DFT results

Q: What does HSE give for orthorhombic O3RhSc (Cmcm, orthorhombic)?
A: The computed bandgap is 3.29 eV.

Q: What does r2SCAN with spin–orbit coupling give for NaPb2LaBr8 (P2/m)?
A: The magnitude of the valence-band spin splitting is 0.00 meV, the VB spin-splitting coefficient α is 0.00 eV Å, the conduction-band spin splitting is 0.00 meV and the spin-splitting coefficient α for conduction electrons is 0.00 eV Å.

Task: estimate the r²SCAN result for cubic CrGaRhZn (F-43m, cubic).
Answer: density of electronic states at ε_F 0.31 per eV per atom

Q: What does r²SCAN give for Ag2ZnBi (P4/mmm)?
A: The V_zz(Ag) is -0.58 ×10²¹ V/m², the asymmetry parameter of the electric field gradient at Ag is 0.00, the V_zz(Zn) is 1.76 ×10²¹ V/m², the asymmetry parameter of the electric field gradient at Zn is 0.00, the magnitude of the Zn quadrupole coupling constant is 5.20 MHz and the highest-frequency Zn NQR line is 1.56 MHz.

Task: estimate the r²SCAN result for Mg3Rh4Al (R-3m) (remark: metallic, and in good metals electrons carry most of the heat).
Answer: bulk-to-shear modulus ratio 1.89, v_l 5.81 km/s, transverse sound velocity 3.23 km/s, average acoustic velocity 3.60 km/s, characteristic Debye temperature Θ 442 K and κ_ph,min 1.2 W/m-K

Task: estimate the r²SCAN result for MoMnP (Pnma).
Answer: ρλ along the worst axis 33.4 ×10⁻¹⁶ Ω m²

Task: estimate the r²SCAN result for MgO (P63/mmc).
Answer: band gap pressure coefficient 55.0 meV/GPa, computed hydrostatic deformation potential of the gap (dE_g/dlnV) -9.08 eV, computed dE_g^dir/d ln V -9.09 eV and bulk modulus B 165 GPa
Experimentally, MgO (rock-salt, Fm-3m) has a bulk modulus of 167 GPa (extrapolated to the athermal limit).

Q: What does r²SCAN give for trigonal AsBaO6Rh (P312, trigonal)?
A: The per-atom electron population of the occupied Ba(5p) states is 5.9, the DOS-weighted average of E − E_VBM over occupied Ba 5p states is -10.89 eV, the per-atom electron population of the occupied Rh(4d) states is 6.7, the DOS-weighted average of E − E_VBM over occupied Rh 4d states is -3.98 eV, the per-atom electron population of the occupied As(4s) states is 0.7 and the DOS-weighted average of E − E_VBM over occupied As 4s states is -9.38 eV.